{"compound": "TiSi", "space_group": "Cmmm", "method": "DFT (PBEsol)", "minimum optical phonon frequency ω_min at the Γ point (imaginary modes negative) [cm-1]": 151.9}
{"compound": "Pb2Hg6Se4Te3S", "space_group": "Fmm2", "method": "PET-OMat-S (machine-learned potential)", "minimum optical phonon frequency ω_min at the Γ point (imaginary modes negative) [cm-1]": 11.15}